Calculated properties

Q: What does r2SCAN give for MnNi3 (I4/mmm)?
A: The density is 8.54 g/cm³, the energy above competing phases is 71 meV/atom, the cohesive energy is 4.43 eV/atom and the states at Fermi level is 0.91 per eV per atom.

Q: What does r²SCAN+rVV10 give for CdBe4Te5 (Pmn21)?
A: The density is 5.34 g/cm³, the energy above competing phases is 34 meV/atom and the cohesive energy is 3.38 eV/atom.

Q: What does r2SCAN give for Sc2Mg2Zr2Nb4NiAl9 (R-3m, No. 166)?
A: The density is 4.74 g/cm³, the energy above competing phases is 53 meV/atom, the cohesive energy is 4.70 eV/atom and the states at Fermi level is 0.45 per eV per atom.

Q: What does r2SCAN give for ScHfGe (I4/mmm, No. 139)?
A: The density is 8.07 g/cm³, the energy above competing phases is 117 meV/atom, the cohesive energy is 5.44 eV/atom and the states at Fermi level is 1.06 per eV per atom.

Q: What does r²SCAN+rVV10 give for KLi3In4Te8 (P-4)?
A: The density is 4.48 g/cm³, the energy above competing phases is 74 meV/atom and the cohesive energy is 2.97 eV/atom.

Q: What does r2SCAN give for Li2TeF6 (P-31m)?
A: The density is 4.13 g/cm³, the energy above competing phases is 60 meV/atom and the cohesive energy is 3.80 eV/atom.

Q: What does r²SCAN+rVV10 give for Zn2SbI (I-42d, No. 122)?
A: The density is 5.19 g/cm³, the energy above competing phases is 40 meV/atom and the cohesive energy is 2.14 eV/atom.

Q: What does r2SCAN give for Ag3HgRu4O12 (R3m)?
A: The density is 7.17 g/cm³, the energy above competing phases is 40 meV/atom, the cohesive energy is 4.21 eV/atom and the states at Fermi level is 0.07 per eV per atom.

Task: estimate the r2SCAN result for Sc4P3 (I4/mmm, No. 139).
Answer: density 3.14 g/cm³, energy above competing phases 84 meV/atom, cohesive energy 5.17 eV/atom and states at Fermi level 0.37 per eV per atom

Task: estimate the r2SCAN result for β-MgSO4.
Answer: density 2.93 g/cm³, energy above competing phases 5 meV/atom and cohesive energy 4.79 eV/atom
Experimentally, MgSO4 (orthorhombic) has a density of 2.93 g/cm³. Experimentally, MgSO4 (phase not stated) has a cohesive energy of 2708.1 kJ/mol (enthalpy of atomisation at 298 K).

Task: estimate the r²SCAN+rVV10 result for GaOF (Pmmn, No. 59).
Answer: density 5.45 g/cm³, energy above competing phases 62 meV/atom and cohesive energy 4.65 eV/atom

Task: estimate the r2SCAN result for HfSi2P4 (R3m).
Answer: density 4.06 g/cm³ and cohesive energy 4.63 eV/atom

Task: estimate the r2SCAN result for Ni3Pt2Ga10 (R-3m, No. 166).
Answer: density 8.82 g/cm³, energy above competing phases 29 meV/atom, cohesive energy 4.02 eV/atom and states at Fermi level 0.36 per eV per atom

Q: What does r2SCAN give for Ca12Be17O29 (F-43m)?
A: The density is 2.68 g/cm³, the energy above competing phases is 18 meV/atom and the cohesive energy is 6.01 eV/atom.

Q: What does r²SCAN+rVV10 give for Cu2Ga2Te3S (C2, No. 5)?
A: The density is 5.76 g/cm³, the energy above competing phases is 29 meV/atom and the cohesive energy is 3.50 eV/atom.

Task: estimate the r2SCAN result for Sc5Ti2B8C2H2 (R3m).
Answer: density 3.83 g/cm³, energy above competing phases 31 meV/atom, cohesive energy 6.07 eV/atom and states at Fermi level 0.25 per eV per atom

Task: estimate the r²SCAN+rVV10 result for Ag12Cd12Ga11CmTe36 (Cm).
Answer: density 5.98 g/cm³, energy above competing phases 36 meV/atom and cohesive energy 2.90 eV/atom

Q: What does r²SCAN+rVV10 give for HfP2S6 (R3, No. 146)?
A: The density is 3.43 g/cm³, the energy above competing phases is -23 meV/atom and the cohesive energy is 4.37 eV/atom.

Q: What does r2SCAN give for MgInF3 (Pm-3m, No. 221)?
A: The density is 4.82 g/cm³, the energy above competing phases is 95 meV/atom and the cohesive energy is 4.30 eV/atom.

Q: What does r2SCAN give for NaRhPtSi (Cmcm)?
A: The density is 8.22 g/cm³, the energy above competing phases is 47 meV/atom, the cohesive energy is 4.84 eV/atom and the states at Fermi level is 0.18 per eV per atom.

Task: estimate the r²SCAN+rVV10 result for GdAg12Cd12Ga11Te36 (Cm, No. 8).
Answer: density 5.91 g/cm³, energy above competing phases 36 meV/atom and cohesive energy 2.90 eV/atom

Task: estimate the r2SCAN result for Ta4Re4C (P4/mmm, No. 123).
Answer: density 18.07 g/cm³, energy above competing phases 109 meV/atom, cohesive energy 8.13 eV/atom and states at Fermi level 0.36 per eV per atom

Task: estimate the r2SCAN result for Sc8Zr4Co2RuSnGe2 (Immm, No. 71).
Answer: density 5.44 g/cm³, cohesive energy 5.02 eV/atom and states at Fermi level 0.553 per eV per atom

Q: What does r2SCAN give for Cs2SrTaO3F3 (R3m)?
A: The density is 5.86 g/cm³, the energy above competing phases is 34 meV/atom and the cohesive energy is 5.47 eV/atom.